Calculated properties

* gas-phase reaction CoCp(CO) + SiH3OH → CoH(OSiH3)Cp(CO), second reactant: a molecular model of a lone silanol, in its smallest model; surface modeled: silica: PW6B95-D3(BJ)//ωB97X-D3(BJ) (remark: not checked against measurements) TS enthalpy relative to isolated reactants (triplet surface, T = 298 K) 123.3 kJ mol⁻¹
* the gas-phase reaction In(NMe2)3 + H2O → In(NMe2)2(OH) + HNMe2: ωB97M-V//PBE0-D3(BJ) (remark: not checked against measurements; the saddle lies below the separated products; the reactants first form a complex; the barrier from the reactants' complex may be much higher) Δ‡H (one step, 298 K, from separated reactants) -45.4 kJ mol⁻¹, ΔG‡ (298 K, 1 bar), one step, relative to separated reactants 1 kJ mol⁻¹, ΔG‡ (500 K, 1 bar), one step, relative to separated reactants 33 kJ mol⁻¹, ΔG‡ (700 K, 1 bar), one step, relative to separated reactants 63 kJ mol⁻¹